Simulation summary

formula & symmetry & method & width of the hyperbolic range of photon energy [eV] & chroma C* & lightness L* & redness a* & yellowness b* & share of sunlight that a flat surface absorbs [%] \\
\hline
tetragonal ordered Sn0.25Ge0.75 & P-4m2 & r2SCAN+rVV10 & 0.00 & 3 & 71 & 2 & -3 & 56 \\